PET-OMAD-S (machine-learned potential) gives Cu2HgIn2Se5 (Cm) a formation energy from the elements of -0.36 eV/atom.
hybrid DFT (HSE06) predicts that NbWC (P4/nmm) has a computed E_gap of 0.00 eV.
r²SCAN+D3(BJ) gives Ca2V2O7 (P-1) a one-third of the trace of the high-frequency dielectric tensor of 3.774 and a zero-frequency electronic refractive index (directional average) of 1.943.
PET-OMAD-S+D3(BJ) (machine-learned potential) gives HgAlSbTe (R3m) a formation energy from the elements of -0.06 eV/atom.
DFT (LDA) predicts that Mg2CuIn (Cmmm) has a computed E_gap of 0.00 eV.
hybrid DFT (HSE06) predicts that Y3Al2InN6 (C2/m) has a me* of 0.45 m₀.
RPA@r²SCAN gives AlGaSb2 (P-4m2) a ΔH_mix relative to GaSb (F-43m) and AlSb (F-43m) of 2.998 meV/atom.
HSE12s gives In2Te5 (I4/m) (biaxial ε∥ = -4.5%, (001) plane) a computed E_gap of 1.21 eV.
DFT (r2SCAN) gives NaAg2BiCl6 (R3) a calculated density of 4.203 g/cm3, a mean nearest-neighbour distance of 2.685 angstrom, an a of 6.968 angstrom, a c-axis lattice parameter of 18.61 angstrom and an avg. distance from Cl to its 4 NNs of 2.781 angstrom.
DFT (r2SCAN) gives In4NSbPAs (Cm) a formation energy from the elements of -0.14 eV/atom.
DFT-PBEsol gives Ca4SnGeP4 (Cm) (remark: doubtful: the cell and its end members may not have kept one structure) a ΔH_mix relative to Ca2GeP2 (Cmc21) and Ca2SnP2 (Cmc21) of 5.905 meV/atom.
hybrid DFT (HSE06) predicts that SnSi3 (R3m) (-1.6% biaxial strain in the (0001) plane) has a computed Eg^dir of 1.161 eV.
DFT-PBEsol gives TiRuAl (Cmcm) a longitudinal sound velocity vl (polycrystalline) of 6.461 km/s, an isotropic aggregate VS of 3.372 km/s and a θD^el of 456.0 K.
DFT (LDA) predicts that Sc2N (P63mc) (+2.4% biaxial strain in the (11-20) plane) has a V/N of 15.8 Å³ per atom.
hybrid DFT (HSE06) predicts that Pd2Ge (I4/mmm) (remark: doubtful: it includes the strain energy of another functional's geometry) has a ΔE relative to P-62m of 131.3 meV/atom.
vdW-DF3-opt1 predicts that CaAgSeI (R-3m) has a V/N of 28.4 Å³ per atom.